First-principles data

At the r²SCAN+rVV10 with HSE06 band edges level, Ni on Sn's site in Janus SnSeS (P3m1) shows an unpaired electron count at charge +2 of 0.00, an unpaired electron count at charge 0 of 0.00 and an unpaired electron count at charge -1 of 1.